compound	space group	system	theory	remark	result
KIrSe2	R-3m, no. 166	constrained to the KIrS2 lattice	r2SCAN	-	elastic stiffness c13 86.67 GPa; elastic stiffness c33 116.5 GPa; elastic stiffness c44 59.87 GPa; isotropic Poisson ratio (VRH) 0.323; aggregate compressional wave velocity VP 4.672 km/s; vt (polycrystal) 2.390 km/s
CuZnAlO3	P3m1, no. 156	-	r2SCAN+D3(BJ)	-	formation energy from the elements -1.84 eV/atom
FeCu3	I4/mmm, no. 139	constrained to the FeIr3 lattice	r2SCAN	-	average nearest-neighbor distance ⟨dNN⟩ 2.689 Å; average distance from the Cu site to its 12 nearest neighbors 2.692 Å
Rb2TeO2F4	I4/m, no. 87	uniaxial strain ∥ [100]: -0.75%	DD-r2SCANH	-	computed direct gap Eg,dir 8.718 eV; median photon energy of the optical transitions 19.03 eV
Fe2P2O7	P2_1/c, no. 14	-	SCAN	doubtful	orientationally averaged effective hole mass (harmonic average) 9.055 m_e
ScFeGe	I4/mmm, no. 139	ferromagnetic	r2SCAN	doubtful: it relaxed to a cell whose proportions differ from the given one's by over 8%	formation energy from the elements -0.56 eV/atom
RhPt5	P4/mmm, no. 123	(001)-plane biaxial strain: +3%	AM05	-	DOS within ~0.2 eV of EF 1.870 states/eV per atom
Ca2ZrSnO6	Pmm2, no. 25	constrained to the Pb2ZrSnO6 lattice	GW (G0W0@PBEsol)	-	computed band gap 4.53 eV